DFT results

When the (001) surface plane of scandium digermanide (space group Cmcm, #63) (9.4 Å slab) is calculated with BEEF-vdW (remark: doubtful: it includes the strain energy of another functional's geometry), the specific surface energy is 1.1 J/m^2.
We ran hybrid DFT (HSE06) on the (100) surface plane of ordered Ga₀.₄Al₀.₆As₀.₆Sb₀.₄ (space group Imm2, #44) (6.2 Å slab) and found that its specific surface energy is 0.7 J/m^2.
We ran DFT (PBEsol) on a neutral Fe interstitial in ThFe₂Si₂ (space group I4/mmm, #139) (25-site supercell) and found that its largest displacement of a host atom is 0.283 angstrom.
When the (112̄0) surface plane of potassium hexafluoroosmate(V) (space group R3̄, #148) (7.5 Å slab) is calculated with DFT (r2SCAN), the magnetic moment per atom is 0.4 μ_B/atom.
When Pb₂TeO₅ (space group C2/m, #12) is calculated with DFT (r2SCAN) (remark: doubtful: two programs disagree under PBEsol), the lattice constant a is 14.17 angstrom.
When Y₆As₄PBi (space group C2/m, #12) is calculated with hybrid DFT (HSE06), the DOS near E_F (about ±0.4 eV) is 0.081 states/eV per atom.
When the (001) surface plane of scheelite-type europium(II) molybdate (5.8 Å slab) is calculated with hybrid DFT (HSE06), the IP is 4.5 eV.
We ran DFT (LDA) on ordered Mg₀.₅Cd₀.₅S (space group P4̄m2, #115) and found that its calculated direct band gap is 1.730 eV.
When a neutral C vacancy in YC₃O₆H₃ (space group R3m, #160) (26-site supercell) is calculated with DFT (r2SCAN), the total spin moment per cell is 2 Bohr magnetons and the maximum site-projected spin moment is 1.277 Bohr magnetons.
We ran PET-OMat-S (machine-learned potential) on Y₂ZrRh₃ (space group P3̄m1, #164) and found that its bulk modulus B_0 is 121 GPa.
When Sn₂Si₇C₃ (space group Cm, #8) is calculated with DFT (r2SCAN), the mean separation ⟨d⟩ between tin and its 3 closest neighbors is 2.334 angstrom.
When neutral Ni on the Pt site in a sheet of Pt₃NiO₈ (36-site supercell) is calculated with DFT (r2SCAN), the calculated largest energy gap near the Fermi level is 0.950 eV and the calculated HOMO-LUMO gap is 0.950 eV.
We ran DFT (PBEsol) on a neutral Cu interstitial in Cd5S2Se2Te (space group P1) (30-atom cell, from the pure elements) and found that its formation energy is 1.7 eV.
When Ti₆CoNi₂Pd₃ (space group Cmmm, #65) is calculated with DFT (r2SCAN), the mean separation ⟨d⟩ between nickel and its 12 closest neighbors is 2.657 angstrom.
When a thin film exposing the (001) face of titanium diselenide (thickness ~8 Å, Te replacing the outermost Se atoms) is calculated with hybrid DFT (HSE06), the calculated energy gap is 0.0 eV.
When a neutral Al vacancy (next to 8 Al, 2 Mo and 2 Ti) in TiWMoAl₉ (space group Fmm2, #42) (36-site supercell) is calculated with DFT (r2SCAN), the DOS near E_F (about ±0.4 eV) is 0.243 states/eV per atom.
When a Ge substitutional on Si (site 2 of 3) in CoSi₄ (space group P3₁21, #152) (on 1 of 24 sublattice sites) is calculated with HISS, the DOS near E_F (about ±0.4 eV) is 0.166 states/eV per atom.
We ran PBEsol+DMFT on a Ti substitutional on Ir in NaBaIrH₆ (space group F4̄3m, #216) (on 1 of 4 sublattice sites) and found that its largest paramagnetic-state d-shell local moment at long times is 1.005 Bohr magnetons and its maximum equal-time d-shell moment is 1.485 Bohr magnetons.
When an Ag substitutional on Hg in Mg₃HgZn₂Te₆ (space group P3m1, #156) (on 1 of 4 sublattice sites) is calculated with PBEsol+D3(BJ) (remark: doubtful: the moment doesn't fit the electron count, so bands are partly filled on this k-mesh), the total spin moment per cell is 0.555 Bohr magnetons and the maximum site-projected spin moment is 0.111 Bohr magnetons.
When a neutral B vacancy in Pd₆Ag₂B (space group Fm3̄m, #225) (36-site supercell) is calculated with DFT (r2SCAN), the average outward movement of the atoms coordinating the defect site is -0.065 angstrom and the largest displacement of a host atom is 0.065 angstrom.
We ran MS2 on the (112̄0) surface plane of TaNbC (space group P3m1, #156) (7.8 Å slab) and found that its calculated energy gap is 0.0 eV.
When Se substituting for At (22-fold site) in BaH2At (space group Cm) (1 in 8) is calculated with DFT (r2SCAN), the substitutional energy is 1.9 eV.
We ran CAM-B3LYP on Fr₂LiYAt₆ (space group I4/mmm, #139) and found that its calculated largest energy gap near the Fermi level is 6.003 eV and its calculated HOMO-LUMO gap is 6.003 eV.
We ran rSCAN on a Br substitutional on I in ordered CrSeCl₀.₅I₀.₅ (space group Pmm2, #25) (on 1 of 4 sublattice sites) and found that its total spin moment per cell is 24 Bohr magnetons and its maximum site-projected spin moment is 3.143 Bohr magnetons.